Calculated properties

According to vdW-DF-cx, Co4InSn4Pb3 [Amm2] (remark: doubtful: it includes the strain energy of another functional's geometry) has a ΔE_mix vs. P4/mbm CoInSn and P4/mbm CoSnPb of -2.464 meV/atom.